[r²SCAN] Cr at the symmetric Σ17 [001] tilt grain boundary with (530) boundary plane in bcc Mo, substitutional at the most open Mo site, one solute per 0.87 nm² (remark: this method missed its lab check): segregation energy from a substitutional site in bulk Mo (negative if bound) = 0.12 eV